a free-standing (100) film of 6 cation layers cut from polar orthorhombic (Pca21) HfO2, polar axis c, 1×2 cell, bare by r2SCAN+rVV10 (remark: not checked against measurements; the k-mesh can miss a band edge) => E_vac − E_VBM averaged over both surfaces 7.66 eV, electron affinity averaged over both surfaces 3.38 eV, computed VBM–CBM gap (counting any surface states) 4.3 eV
M-phase (P21/c) ZrO2 (001) film with 6 layers of metal ions and vacuum on both sides, 2 O adsorbed as peroxide per 27 Å² cell on each surface by HSE06 on r2SCAN+rVV10 geometries (remark: not checked against measurements; the k-mesh can miss a band edge) => E_vac − E_VBM averaged over both surfaces 8.52 eV, electron affinity averaged over both surfaces 4.19 eV, computed VBM–CBM gap (counting any surface states) 4.3 eV
a free-standing (110) film of 6 cation layers cut from tetragonal (P42/nmc) Hf0.5Zr0.5O2, indexed on a 3.6 × 3.6 × 5.2 Å cell, Hf and Zr in alternate planes, with 1 NH3 taken up on each face per 26 Å² cell by r2SCAN+rVV10 (remark: the same calculation in HSE06 missed its lab check; it may have no barrier to the lower form; sensitive to the arrangement of H; only metastable; the k-mesh can miss a band edge) => IE from the bulk valence band edge (two-face mean) 6.71 eV